Calculated properties

When a neutral B-site vacancy (site 4 of 5) in monoclinic Al3B5N8 (Cm) (32 atoms per supercell) is calculated with r2SCAN meta-GGA (remark: doubtful: the moment doesn't fit the electron count, so bands are partly filled on this k-mesh), the net spin moment of the cell is 2.078 μB and the largest spin moment on one atom is 0.516 μB.
We ran optB88-vdW on Sb substituting for Ge in Cd2Zn2SiGeS8 (C2/m) (1 in 4) (remark: doubtful: the moment doesn't fit the electron count, so bands are partly filled on this k-mesh) and found that its net spin moment of the cell is 0.750 μB and its largest spin moment on one atom is 0.097 μB.